Calculated properties

| formula | functional | a-axis length [Å] | cell length b [Å] | cell length c [Å] | ∠(a, c) [degrees] |
|---|---|---|---|---|---|
| monoclinic CrS | DFT-r2SCAN | 3.811 | 5.895 | 6.049 | 100.86 |